First-principles data

1. ordered Ga0.2Al0.8N (Immm, orthorhombic), uniaxial strain ∥ [010]: -3%: PET-OMat-S (machine-learned potential) energy difference ΔE with respect to the unstrained lattice 7.528 meV atom⁻¹, σ_uniaxial (tensile > 0) -9.822 GPa
2. ordered Sn0.25Si0.75 (Cmcm, orthorhombic), -3% (001) biaxial strain, out-of-plane dimension fixed: PET-OMAD-S (machine-learned potential) energy difference ΔE with respect to the unstrained lattice 23.47 meV atom⁻¹, mean in-plane stress σ_∥ (positive = tensile) -5.751 GPa
3. Nb2CuCS2 (P3m1, trigonal), -0.5% (11-20) biaxial strain: PET-OMat-S (machine-learned potential) energy difference ΔE with respect to the unstrained lattice 0.686 meV atom⁻¹, mean in-plane stress σ_∥ (positive = tensile) -1.438 GPa
4. Ag5Sn (P-62m, hexagonal), +2% (0001) biaxial strain, out-of-plane dimension fixed: DFT-PBEsol (remark: doubtful) energy difference ΔE with respect to the unstrained lattice 10.05 meV atom⁻¹
5. BaAl2O4 (Ama2, orthorhombic), +2% (001) biaxial strain: rigid-ion Morse (force field) energy difference ΔE with respect to the unstrained lattice 5.983 meV atom⁻¹, mean in-plane stress σ_∥ (positive = tensile) 3.252 GPa
6. 2H-WSe2, uniaxial strain ∥ [11-20]: +3%, transverse dimensions constant: PET-OMAD-S+D3(BJ) (machine-learned potential) energy difference ΔE with respect to the unstrained lattice 10.72 meV atom⁻¹, σ_uniaxial (tensile > 0) 5.909 GPa
7. beta-HgS, strained +1.2% in shear between [110] and [001]: DFT-PBEsol energy difference ΔE with respect to the unstrained lattice 0.271 meV atom⁻¹, τ 0.289 GPa
8. ScNbO4 (C2/m, monoclinic), +0.8% (001) biaxial strain: DFT-r2SCAN energy difference ΔE with respect to the unstrained lattice 1.965 meV atom⁻¹, mean in-plane stress σ_∥ (positive = tensile) 2.810 GPa
9. InAl5As3Sb3 (P3m1, trigonal), -0.5% (11-20) biaxial strain: PET-OMAD-S (machine-learned potential) energy difference ΔE with respect to the unstrained lattice 0.466 meV atom⁻¹, mean in-plane stress σ_∥ (positive = tensile) -0.560 GPa
10. Na2LaO6I (R-3, rhombohedral), -2% (11-20) biaxial strain: r2SCAN+rVV10 energy difference ΔE with respect to the unstrained lattice 6.470 meV atom⁻¹, mean in-plane stress σ_∥ (positive = tensile) -3.896 GPa
11. ScAlPAs (R3m, rhombohedral), +1% (11-20) biaxial strain: r2SCAN+D3(BJ)-ATM energy difference ΔE with respect to the unstrained lattice 1.843 meV atom⁻¹, mean in-plane stress σ_∥ (positive = tensile) 1.230 GPa
12. tetragonal rutile SnO2, +3% (100) biaxial strain: rigid-ion Morse (force field) energy difference ΔE with respect to the unstrained lattice 20.63 meV atom⁻¹, mean in-plane stress σ_∥ (positive = tensile) 8.950 GPa
13. MgAg2SnTe4 (I-4, tetragonal), uniaxial strain ∥ [100]: -1.2%: MACE-MPA-0 (machine-learned potential) energy difference ΔE with respect to the unstrained lattice 0.254 meV atom⁻¹, σ_uniaxial (tensile > 0) -0.191 GPa
14. Sn2PtS4Se2 (C2/m, monoclinic), +1% (100) biaxial strain, out-of-plane dimension fixed: rev-vdW-DF2 energy difference ΔE with respect to the unstrained lattice 1.684 meV atom⁻¹, mean in-plane stress σ_∥ (positive = tensile) 1.151 GPa
15. Na2YBiTe4 (P2/m), -1% biaxial strain in the (100) plane: PET-OMAD-S+D3(BJ) (machine-learned potential) energy difference ΔE with respect to the unstrained lattice 0.946 meV atom⁻¹, mean in-plane stress σ_∥ (positive = tensile) -0.525 GPa
16. CsKWO2F4 (Cm, monoclinic), +1.5% (001) biaxial strain: rev-vdW-DF2 energy difference ΔE with respect to the unstrained lattice 1.318 meV atom⁻¹, mean in-plane stress σ_∥ (positive = tensile) 0.815 GPa
17. AgHg2GaTe4 (I-42m, tetragonal), +2.4% (001) biaxial strain, out-of-plane dimension fixed: DFT (LDA) energy difference ΔE with respect to the unstrained lattice 11.23 meV atom⁻¹, mean in-plane stress σ_∥ (positive = tensile) 2.259 GPa
18. YPb2 (Cmcm, orthorhombic), -1.5% (100) biaxial strain: PET-MAD-S 1.6 (machine-learned potential) energy difference ΔE with respect to the unstrained lattice 3.022 meV atom⁻¹, mean in-plane stress σ_∥ (positive = tensile) -1.148 GPa
19. BaGaAlSe4 (P4/nbm), +1.5% biaxial strain in the (001) plane: MACE-MPA-0 (machine-learned potential) energy difference ΔE with respect to the unstrained lattice 2.044 meV atom⁻¹, mean in-plane stress σ_∥ (positive = tensile) 0.695 GPa
20. orthorhombic Cd2SnO4, strained +1.2% in shear between [001] and [010]: DFT-PBEsol energy difference ΔE with respect to the unstrained lattice 0.298 meV atom⁻¹, τ 0.630 GPa
21. Mg3Cd3Se5Te (P3m1, trigonal), uniaxial strain ∥ [0001]: -2.4%: vdW-DF2 energy difference ΔE with respect to the unstrained lattice 3.051 meV atom⁻¹, σ_uniaxial (tensile > 0) -1.266 GPa
22. ordered AlP0.625Sb0.375 (Pm, monoclinic), +2.25% (010) biaxial strain: MACE-MPA-0+D3(BJ) (machine-learned potential) energy difference ΔE with respect to the unstrained lattice 9.842 meV atom⁻¹, mean in-plane stress σ_∥ (positive = tensile) 2.997 GPa
23. rhombohedral double perovskite Ba2BiSbO6, -1% (0001) biaxial strain: DFT-r2SCAN energy difference ΔE with respect to the unstrained lattice 2.213 meV atom⁻¹, mean in-plane stress σ_∥ (positive = tensile) -2.256 GPa
24. Sb2ScAlO6 (R3m, rhombohedral), strained +1.5% in shear between [1-100] and [0001]: DFT-r2SCAN energy difference ΔE with respect to the unstrained lattice 0.247 meV atom⁻¹, τ 0.399 GPa
25. RbAlPH (P63mc, hexagonal), -1.5% (0001) biaxial strain: PET-OMAD-S (machine-learned potential) energy difference ΔE with respect to the unstrained lattice 3.197 meV atom⁻¹, mean in-plane stress σ_∥ (positive = tensile) -1.589 GPa
26. rhombohedral KNbO3 (R3m), +1% biaxial strain in the (11-20) plane: DFT-PBEsol energy difference ΔE with respect to the unstrained lattice 1.934 meV atom⁻¹, mean in-plane stress σ_∥ (positive = tensile) 2.354 GPa
27. Na2GeBr2Cl2 (Cmmm, orthorhombic), uniaxial strain ∥ [010]: +3%: DFT-r2SCAN energy difference ΔE with respect to the unstrained lattice 2.351 meV atom⁻¹, σ_uniaxial (tensile > 0) 0.898 GPa
28. Sr2CdO3 (Imm2, orthorhombic), +2.4% (001) biaxial strain, out-of-plane dimension fixed: SevenNet-l3i5 (machine-learned potential) energy difference ΔE with respect to the unstrained lattice 10.86 meV atom⁻¹, mean in-plane stress σ_∥ (positive = tensile) 4.164 GPa
29. LaIrZn (P-6m2, hexagonal), uniaxial strain ∥ [1-100]: +2.4%: PET-MAD-S 1.6 (machine-learned potential) energy difference ΔE with respect to the unstrained lattice -2.045 meV atom⁻¹, σ_uniaxial (tensile > 0) -1.195 GPa
30. Na2Pd3O4 (Immm, orthorhombic), uniaxial strain ∥ [001]: +1%: optPBE-vdW energy difference ΔE with respect to the unstrained lattice 0.305 meV atom⁻¹, σ_uniaxial (tensile > 0) 1.008 GPa
31. roquesite (CuInS2), +3% (001) biaxial strain: DFT-PBEsol energy difference ΔE with respect to the unstrained lattice 8.009 meV atom⁻¹, mean in-plane stress σ_∥ (positive = tensile) 2.038 GPa
32. KTaO3 (Pm-3m, cubic), strained +3.6% in shear between [001] and [110]: SevenNet-0 (machine-learned potential) energy difference ΔE with respect to the unstrained lattice 4.691 meV atom⁻¹, τ 3.210 GPa